Calculations on tetragonal BaCu2O2 (001) on top of cubic InP (110), lattice match 2 with r2SCAN+rVV10 with HSE06 band edges yield a valence offset (film less substrate) of 0.0971 eV and a conduction offset (film less substrate) of 1.30 eV.

With r2SCAN+rVV10, we obtain for a cubic Cs2PbCl6 (111)/zircon-type CaCrO4 (100) stack a work of separation of 0.371 J/m², a shortest distance across of 2.92 Å and an interface dipole of -0.905 eV.

With r2SCAN+rVV10 with HSE06 band edges, we obtain for tetragonal Ga2AsP (100) [zincblende (110)] covered by B20 PdGa (110) (remark: this method failed a lab check: a barrier's change between two metals on one substrate) an electron barrier of 1.43 eV and a hole barrier of 0.330 eV.

With r2SCAN+rVV10, we obtain for a hexagonal CuS (0001)/trigonal ZrSe2 (0001) stack, lattice match 2 a shortest distance across of 2.49 Å.